Crystal	Symmetry	System	Functional	Calculated direct band gap [eV]
Zn₃Ba₂As₂O₂	I4/mmm	+3% equibiaxial strain in (100), other strain components zero	PBEsol+D3	0.196
Sn₂PbSrO₆	Pmm2	lattice parameters set to BaPbSn₂O₆ values	PBE+D3(BJ)	1.403